Computed values

Task: estimate the HSE06 on r²SCAN geometries result for a Ga atom (bonded to 4 O; 3.73 Å from the defect) at interstitial H (charge +1; as a hydroxyl; nearest metals In at 2.6 Å, In at 2.7 Å, Ga at 3.0 Å, Ga at 3.0 Å and Zn at 3.4 Å) in InGaZnO₄ with an amorphous structure (remark: such values missed their lab check; a learned potential made the glass).
Answer: NQCC C_Q for Ga-71 20.9 MHz